Relaxed structures from a DFT study of N on O's site next to a vacancy of La in La2O3 (P-3m1); at a 4-fold site of O

They can include metastable forms, forms that only their symmetry keeps from distorting, and reference structures, such as a clean host or a free molecule. Many lattices were held, and may come from another functional. Learned potentials proposed many of the starting structures, and made any amorphous part.

A supercell with the defect (27 La, 1 N and 41 O atoms, charge +2), relaxed in r2SCAN:
69
Lattice="9.8381 -3.408 0 1.9676 -10.224 -6.127 -1.9676 10.224 -6.127" pbc="T T T"
La 7.914 -4.576 -10.715
La 5.934 -1.16 -10.672
La 1.957 -1.166 -10.648
La -0.009 2.312 -10.647
O 3.941 -2.318 -10.102
O 7.911 -2.308 -10.086
O 1.973 1.141 -10.124
O 5.942 1.119 -10.129
O 9.833 -5.672 -9.978
O 9.815 -7.951 -8.264
O 4.01 -4.594 -8.321
O 5.898 -1.167 -8.303
O 0.021 2.335 -8.269
O 3.935 2.326 -8.307
O 7.913 2.259 -8.263
O 7.851 -4.569 -8.216
O 1.965 -1.147 -8.209
La 5.935 -5.79 -7.67
La 1.957 -5.693 -7.673
La 5.899 1.121 -7.669
La 3.961 4.586 -7.676
La 7.841 -9.113 -7.638
La 3.917 -2.312 -7.575
La 7.905 -2.278 -7.64
La 1.976 1.112 -7.574
La 0.004 4.608 -7.638
La 9.853 -5.693 -7.526
La 3.916 -8.979 -7.233
O 5.832 -10.305 -6.177
O 9.89 -10.343 -6.236
O 7.772 -6.902 -6.215
O 2.068 -3.753 -6.231
O 9.645 -3.161 -6.172
O 4.198 0.238 -6.187
O -0.016 7 -6.244
O 3.931 -6.807 -6.087
O 5.933 3.429 -6.112
O 3.886 6.83 -6.138
O 7.853 -0.05 -6.017
O 5.637 -3.236 -5.929
O 2.002 3.148 -5.93
La 3.905 -4.574 -4.671
La 5.927 -1.057 -4.681
La 4.028 2.24 -4.707
La -0.1 2.294 -4.714
La 9.889 -7.897 -4.622
La 7.915 -4.486 -4.601
La 7.861 2.311 -4.581
La 5.96 -7.912 -4.542
La 2.03 5.611 -4.53
O 5.907 -5.641 -3.976
O 3.364 -1.854 -3.979
O 4.013 4.496 -3.968
O -0.01 4.585 -4.02
O 9.675 -5.755 -3.92
O 1.975 -5.674 -3.896
O 7.835 -2.219 -3.921
O 5.943 1.172 -3.898
N 2.714 -0.827 -3.693
O 2.075 -0.925 -2.595
O 0.192 2.145 -2.316
O 3.757 2.145 -2.282
O 3.948 -4.459 -2.189
O 5.783 -1.204 -2.243
O 7.848 -4.505 -2.144
La 9.796 -5.695 -1.567
La 7.895 -2.221 -1.544
La 4.031 -2.329 -1.192
O 0.123 -0.104 -0.084

A supercell with the defect (27 La, 1 N and 41 O atoms, charge +2), relaxed in HSE06:
69
Lattice="9.8381 -3.408 0 1.9676 -10.224 -6.127 -1.9676 10.224 -6.127" pbc="T T T"
La 7.917 -4.574 -10.708
La 5.93 -1.166 -10.66
La 1.962 -1.157 -10.642
La 0.002 2.301 -10.638
O 3.939 -2.319 -10.085
O 7.914 -2.305 -10.092
O 1.983 1.141 -10.099
O 5.941 1.111 -10.132
O 9.834 -5.668 -9.981
O 9.82 -7.946 -8.275
O 4.016 -4.599 -8.313
O 5.898 -1.169 -8.303
O 0.026 2.332 -8.269
O 3.944 2.339 -8.311
O 7.916 2.251 -8.258
O 7.845 -4.569 -8.225
O 1.96 -1.149 -8.19
La 7.842 -9.11 -7.653
La 5.94 -5.812 -7.69
La 1.95 -5.694 -7.68
La 7.916 -2.274 -7.652
La 5.898 1.117 -7.68
La 0.005 4.611 -7.661
La 3.966 4.601 -7.704
La 9.839 -5.697 -7.554
La 3.919 -2.321 -7.578
La 1.99 1.121 -7.577
La 3.912 -8.974 -7.255
O 9.899 -10.345 -6.255
O -0.007 7.021 -6.261
O 5.81 -10.319 -6.177
O 7.757 -6.925 -6.247
O 2.065 -3.795 -6.209
O 9.588 -3.156 -6.155
O 4.215 0.275 -6.181
O 3.94 -6.837 -6.09
O 5.948 3.445 -6.11
O 3.853 6.837 -6.135
O 7.851 -0.061 -6.013
O 5.571 -3.198 -5.897
O 2 3.087 -5.912
La 3.901 -4.586 -4.681
La 5.93 -1.05 -4.676
La -0.113 2.299 -4.717
La 4.052 2.254 -4.721
La 9.892 -7.903 -4.611
La 7.924 -4.472 -4.581
La 7.866 2.312 -4.573
La 5.963 -7.912 -4.537
La 2.034 5.621 -4.512
O 5.916 -5.64 -3.987
O 3.351 -1.831 -3.964
O 4.016 4.507 -3.974
O -0.004 4.596 -4.027
O 9.637 -5.777 -3.899
O 1.97 -5.687 -3.894
O 7.827 -2.215 -3.911
O 5.958 1.18 -3.897
N 2.666 -0.839 -3.701
O 2.06 -0.922 -2.599
O 3.762 2.146 -2.301
O 0.18 2.152 -2.321
O 3.948 -4.465 -2.203
O 5.783 -1.196 -2.242
O 7.848 -4.492 -2.131
La 9.784 -5.705 -1.557
La 7.89 -2.2 -1.554
La 4.028 -2.328 -1.195
O 0.154 -0.101 -0.07

A supercell with the defect (27 La, 1 N and 41 O atoms, charge +2), relaxed in PBEsol:
69
Lattice="9.8381 -3.408 0 1.9676 -10.224 -6.127 -1.9676 10.224 -6.127" pbc="T T T"
La 7.91 -4.574 -10.714
La 5.922 -1.167 -10.667
La 1.957 -1.154 -10.647
La -0.002 2.31 -10.644
O 3.933 -2.323 -10.088
O 7.909 -2.301 -10.099
O 1.978 1.147 -10.095
O 5.933 1.115 -10.138
O 9.829 -5.671 -9.985
O 9.82 -7.944 -8.28
O 4.017 -4.602 -8.325
O 5.892 -1.169 -8.316
O 7.909 2.247 -8.268
O 0.019 2.336 -8.276
O 3.937 2.336 -8.317
O 7.846 -4.565 -8.249
O 1.956 -1.145 -8.199
La 5.943 -5.81 -7.691
La 1.953 -5.691 -7.678
La 7.908 -2.272 -7.657
La 5.89 1.117 -7.682
La 0.004 4.617 -7.661
La 3.97 4.6 -7.698
La 7.844 -9.106 -7.646
La 9.828 -5.697 -7.567
La 3.914 -2.327 -7.587
La 1.982 1.128 -7.584
La 3.912 -8.98 -7.25
O 9.905 -10.331 -6.251
O 7.768 -6.909 -6.258
O -0.015 7.008 -6.267
O 5.793 -10.321 -6.175
O 2.092 -3.79 -6.224
O 9.572 -3.145 -6.159
O 4.226 0.277 -6.185
O 3.943 -6.826 -6.079
O 5.944 3.439 -6.115
O 3.851 6.828 -6.13
O 7.845 -0.062 -6.003
O 5.581 -3.198 -5.904
O 1.997 3.078 -5.905
La 3.909 -4.587 -4.681
La 5.928 -1.049 -4.674
La 4.041 2.246 -4.716
La -0.122 2.309 -4.72
La 9.885 -7.906 -4.611
La 7.923 -4.467 -4.579
La 7.86 2.308 -4.575
La 5.954 -7.907 -4.541
La 2.033 5.614 -4.52
O 5.922 -5.639 -3.977
O 4.014 4.499 -3.972
O -0.009 4.595 -4.022
O 9.634 -5.78 -3.892
O 1.971 -5.678 -3.892
O 7.826 -2.211 -3.902
O 3.399 -1.843 -3.945
O 5.951 1.177 -3.89
N 2.732 -0.819 -3.661
O 2.059 -0.938 -2.581
O 0.176 2.16 -2.311
O 3.769 2.15 -2.285
O 3.951 -4.473 -2.196
O 5.791 -1.19 -2.225
O 7.85 -4.486 -2.132
La 9.784 -5.708 -1.552
La 7.893 -2.194 -1.547
La 4.028 -2.333 -1.193
O 0.163 -0.102 -0.072

A supercell with the defect (27 La, 1 N and 41 O atoms, charge +2), relaxed in RPBE:
69
Lattice="9.8381 -3.408 0 1.9676 -10.224 -6.127 -1.9676 10.224 -6.127" pbc="T T T"
La 7.926 -4.583 -10.712
La 5.936 -1.169 -10.666
La 1.961 -1.169 -10.643
La -0.001 2.303 -10.642
O 3.942 -2.319 -10.083
O 7.917 -2.315 -10.084
O 1.979 1.132 -10.111
O 5.94 1.109 -10.127
O 9.839 -5.677 -9.971
O 9.816 -7.957 -8.26
O 4.018 -4.598 -8.307
O 5.908 -1.173 -8.289
O 0.029 2.334 -8.263
O 3.938 2.335 -8.302
O 7.915 2.256 -8.26
O 7.858 -4.572 -8.196
O 1.967 -1.153 -8.19
La 5.942 -5.801 -7.667
La 1.958 -5.695 -7.671
La 5.899 1.12 -7.667
La 3.962 4.593 -7.679
La 7.838 -9.118 -7.639
La 3.92 -2.314 -7.563
La 7.918 -2.281 -7.634
La 1.985 1.104 -7.558
La 0.007 4.607 -7.639
La 9.862 -5.701 -7.515
La 3.914 -8.985 -7.239
O -0.012 7.012 -6.255
O 9.882 -10.354 -6.242
O 5.828 -10.316 -6.184
O 7.762 -6.925 -6.222
O 2.059 -3.752 -6.225
O 9.667 -3.16 -6.154
O 4.189 0.253 -6.195
O 3.934 -6.816 -6.081
O 5.949 3.442 -6.113
O 3.871 6.839 -6.14
O 7.862 -0.05 -6.014
O 5.63 -3.232 -5.912
O 2.007 3.136 -5.915
La 3.907 -4.582 -4.677
La 5.936 -1.058 -4.688
La 4.024 2.239 -4.708
La -0.084 2.288 -4.708
La 9.888 -7.904 -4.621
La 7.919 -4.483 -4.6
La 7.863 2.307 -4.58
La 5.961 -7.914 -4.538
La 2.038 5.616 -4.524
O 3.32 -1.831 -4.052
O 5.913 -5.641 -3.981
O 4.021 4.499 -3.967
O -0.001 4.591 -4.02
O 9.673 -5.76 -3.933
O 1.974 -5.681 -3.9
O 7.84 -2.219 -3.922
O 5.945 1.172 -3.903
N 2.657 -0.797 -3.766
O 2.04 -0.888 -2.637
O 5.778 -1.208 -2.259
O 0.192 2.148 -2.313
O 3.75 2.139 -2.291
O 3.946 -4.458 -2.201
O 7.85 -4.501 -2.142
La 9.796 -5.697 -1.567
La 7.892 -2.213 -1.542
La 4.019 -2.322 -1.21
O 0.128 -0.11 -0.077
